{"compound": "reaction of adsorbed cyclo[C(C(CH)(CH3))CHCHC(CH3)CHCH] with adsorbed O to adsorbed cyclo[C(C(CH)(CH3))CHCHC(CH2)CHCH] and OH on Ru(10-11)", "method": "r2SCAN+rVV10//rev-vdW-DF2", "remark": "not checked against measurements", "reaction energy with each species adsorbed separately [eV]": -0.08}